Mo (space group Im-3m, cubic), pure shear stress on the (123) plane in the [11-1] direction by r²SCAN (remark: not checked against measurements) => engineering shear strain at peak shear stress 24.5 %
N on O's site in amorphous In-Ga-Zn oxide (In:Ga:Zn = 1:4:1), mean over sites, Fermi level at the conduction band minimum, against ½N2 and ½O2 by DD-PBE0 (remark: a learned potential made the glass; not checked against measurements, and a related check on crystals missed) => defect formation energy E^f[X^q] for q = +1 6.23 eV, defect formation energy E^f[X^q] for q = -1 3.13 eV